Computed values

[PET-OMat-S (machine-learned potential)] Ag2ZnVTe4 [I-4]: bulk modulus = 42 GPa
[GFN1-xTB (tight binding)] Al4As2PSb [I-4]: bulk modulus = 70 GPa
[DFT-LDA] CdZr2Al [P4/mmm]: bulk modulus = 112 GPa
[r2SCAN meta-GGA] BaTiN2 [P4/nmm]: bulk modulus = 112 GPa
[DFT (PBEsol)] Ti3Ru [Immm]: bulk modulus = 158 GPa
[PET-OMAD-S (machine-learned potential)] Hg4SeTe3 [R3m]: bulk modulus = 43 GPa
[r2SCAN meta-GGA] MgWCl6 [R-3]: bulk modulus = 32 GPa
[DFT (PBEsol)] In2Ga4P3Sb3 [P3m1]: bulk modulus = 59 GPa
[DFT (PBEsol)] AuAsO2 [P21/m]: bulk modulus = 39 GPa
[DFT (PBEsol)] TiNiSi4 [R-3m]: bulk modulus = 142 GPa
[DFT (PBEsol)] Co5PtCu6 [P-62m]: bulk modulus = 197 GPa
[HSE06 hybrid DFT] CaPd2P2 [P4/mmm]: bulk modulus = 112 GPa
[GAM] Ca2ZnO2ClBr [I4mm]: bulk modulus = 35 GPa
[PET-OMat-S (machine-learned potential)] Lu2S2Te [Immm]: bulk modulus = 49 GPa
[HSE06 hybrid DFT] LiPd2Cu9 [P-3m1]: bulk modulus = 117 GPa
[r2SCAN meta-GGA] Ni2PtAu9 [C2/m] (remark: doubtful): bulk modulus = 155 GPa
[DFT (PBEsol)] InAlB2N4 [Pm]: bulk modulus = 237 GPa
[rVV10] Mo3S5Se [R3]: bulk modulus = 46 GPa
[DFT (PBEsol)] W3GeO8 [Immm]: bulk modulus = 261 GPa
[SevenNet-l3i5 (machine-learned potential)] WNi2 [Immm]: bulk modulus = 253 GPa
[HSE12s] Rb4H4TeSSe2 [Cm]: bulk modulus = 10 GPa
[PET-OMat-S (machine-learned potential)] Mn4S3Se [Cm] (remark: not the ground state): bulk modulus = 52 GPa
[HSE06 hybrid DFT] Pt3PdSi2 [C222]: bulk modulus = 213 GPa
[HSE12] NbOsBi [F-43m]: bulk modulus = 195 GPa
[DFT (PBEsol)] TaRuAgCu [Pmmm]: bulk modulus = 210 GPa
[DFT (PBEsol)] BaNbP2O8 [C2/m]: bulk modulus = 60 GPa
[PET-MAD-S 1.6 (machine-learned potential)] K2SnSTe2 [P3m1]: bulk modulus = 27 GPa
[r²SCAN+D3(BJ)] Sn2SSe3 [C2/m]: bulk modulus = 32 GPa
[DFT (PBEsol)] LuAuO [P4/nmm]: bulk modulus = 103 GPa
[DFT (PBEsol)] Ba2Cu2CoO2Se2 [I4/mmm]: bulk modulus = 77 GPa
[DFT (PBEsol)] V2TaMoSi4 [Pmm2]: bulk modulus = 188 GPa
[DFT (PBEsol)] Sc2RuCd2 [I4/mmm]: bulk modulus = 89 GPa